First-principles data

Experimentally, PbGeO3 (phase not stated) has an optical gap of 3.94 eV (powder, nanostructure, flower-like microstructures of nanorods 100-300 nm wide, optical absorption edge). At the r2SCAN level, PbGeO$_3$ (R$\bar{3}$) shows a calculated energy gap of 3.2 eV.

According to HSE06, BaTeO$_4$ (P2$_1$/c) has a calculated energy gap of 4.2 eV.

According to HSE06, PtGa$_8$Ge$_3$Br$_{32}$ (C2/m) has a calculated energy gap of 2.5 eV.

At the r2SCANh level, Bi17In7O36 (P1) (no spin) shows a calculated energy gap of 3.2 eV.

At the HSE06 level, Sr2SbCl (R-3m) shows a calculated energy gap of 1.6 eV.

According to DD-r2SCANH with spin-orbit coupling, MoSBr (F$\bar{4}$3m) has a calculated energy gap of 1.9 eV.

At the r2SCAN+U level, Sr$_{13}$Mn$_8$O$_{30}$ (P$\bar{1}$) shows a calculated energy gap of 0.4 eV.

According to HSE06, Tl$_2$Au$_2$P$_2$Se$_6$ (C2/m) has a calculated energy gap of 1.7 eV.

At the r2SCAN level, Sr$_3$Sc(BO$_3$)$_3$ (R$\bar{3}$) shows a calculated energy gap of 5.3 eV.

According to HSE06, In$_2$GeSe (I$\bar{4}$2d) has a calculated energy gap of 0.4 eV.

According to HSE06, Ca$_2$SeS (P$\bar{4}$m2) has a calculated energy gap of 4.0 eV.

At the HSE06 level, Zn$_4$TeSe$_3$ (R3m) shows a calculated energy gap of 1.5 eV.

According to DD-r2SCANH with spin-orbit coupling, NaTi$_2$(AsO$_4$)$_3$ (R$\bar{3}$c) has a calculated energy gap of 5.6 eV.

At the HSE06 level, SnRu$_{15}$C$_{64}$O$_{64}$ (C2/m) shows a calculated energy gap of 0.7 eV.

According to DD-RSH-CAM with spin-orbit coupling, GaAlN$_2$ (Pna2$_1$) has a calculated energy gap of 5.0 eV.

At the an optimally tuned hybrid level, Li$_4$C$_3$ (C2/m) shows a calculated energy gap of 2.1 eV.